- ZrMo2O8 in C2/c: r2SCAN shifted to the HSE06 gap n(589 nm) at 19° from c 2.15, refractive index n along [010] at λ = 589 nm 2.28, refractive index at 589 nm in a direction 14° from the a axis 2.33
- trigonal AgCoRhF6 in P312: r2SCAN+U shifted to the HSE06 gap ordinary index no at 589 nm (E ⊥ c) 1.75, refractive index n in the crystallographic c direction at λ = 589 nm 1.72
- La3Mg2Sb3O14 in R-3m: r2SCAN shifted to the HSE06 gap ordinary index no at 589 nm (E ⊥ c) 1.95, refractive index n in the crystallographic c direction at λ = 589 nm 1.96
- monoclinic Li2CrVO4 in P2/m: r2SCAN+U shifted to the HSE06 gap refractive index at 589 nm for light polarized nearly perpendicular to the ab plane 1.95, refractive index at 589 nm in a direction 6° from the a axis 2.13, refractive index n along [010] at λ = 589 nm 2.35
- monoclinic KAl5S8 in C2/m: r2SCAN shifted to the HSE06 gap refractive index at 589 nm in a direction 10° from the a axis 2.44, refractive index n along [010] at λ = 589 nm 2.46, refractive index at 589 nm for light polarized nearly perpendicular to the ab plane 2.47
- tetragonal Rb2FeSbF6 in I4/mmm: r2SCAN+U shifted to the HSE06 gap ordinary index no at 589 nm (E ⊥ c) 1.72, refractive index n in the crystallographic c direction at λ = 589 nm 1.70
- triclinic TiV3O8 in P1: r2SCAN+U shifted to the HSE06 gap RI at 589 nm (vibration direction 35° from b) 2.40, n(589 nm) at 22° from c 2.62, refractive index at 589 nm in a direction 59° from the a axis 2.75
- triclinic Tl2SrFeBr6 in P-1: r2SCAN+U+rVV10 shifted to the HSE06 gap refractive index at 589 nm in a direction 29° from the a axis 2.03, n(589 nm) at 6° from c 2.04, RI at 589 nm (vibration direction 50° from b) 2.06